Calculated properties

Crystal, System, Functional, Remark, Isotropic hyperfine interaction with the indium-115 nucleus [MHz], ¹¹⁵In hyperfine interaction along the principal axis of weakest coupling [MHz], Principal hyperfine parameter Aii of ¹¹⁵In (second largest in magnitude) [MHz], Principal value of A(¹¹⁵In) with the largest magnitude [MHz]
low-density non-crystalline InGaZnO4 (mass density 5.53 g/cm³), "In atom (neighbours O at 2.07, 2.07, 2.08 and 2.10 Å; nearest metal Zn at 3.09 Å; 2.3 Å from the defect) at an O vacancy with one H 3.2 Å away (charge 0; as H on metal; the missing O was bonded to 3 In and 1 Ga; the metals nearest to the vacant site are In at 1.9 Å, Zn at 2.1 Å, In at 2.3 Å, Ga at 3.0 Å and Ga at 3.5 Å)", r2SCAN, not checked against measurements; a learned potential made the glass; this method's Ga and In couplings were 30 to 70% too small in two measured radicals; the isotropic part lacks core polarization; this form is never the stable one in HSE06, 489, 481, 482, 504
amorphous In-Ga-Zn-O (In:Ga:Zn = 4:1:1), "In atom (neighbours O at 2.13, 2.14, 2.14, 2.17 and 2.21 Å; nearest metal In at 3.00 Å; 2.62 Å from the defect) at an O vacancy holding one H (charge 0; as H on metal; the missing O was bonded to 3 In; nearest metals Ga at 2.0 Å, In at 2.3 Å, In at 2.3 Å, In at 2.6 Å and In at 3.7 Å)", LAK on r2SCAN geometries, not checked against measurements; a learned potential made the glass; the structure isn't a minimum in HSE06; it may ionize in a larger cell; the isotropic part lacks core polarization; this form is never the stable one in HSE06, 56.0, 45.0, 46.0, 77.0